DFT results

Ba2CaCrO6 in Fm-3m
functional: r2SCANh
calculated band gap: 1.5 eV

K7NaSr8PbSn7HCl38F in P1
functional: r2SCAN+rVV10
calculated band gap: 3.4 eV

monoclinic HfO2
functional: HSE06 hybrid DFT
calculated band gap: 5.7 eV
measured: band gap = 5.7 eV (monoclinic)

CdZnSi2As4 in I-42m
functional: HSEsol
calculated band gap: 0.6 eV